formula & symmetry & method & computed band gap [eV] \\
\hline
AlCaPt$_{2}$Si & P4/nmm, no. 129 & optB86b-vdW & 0.0 \\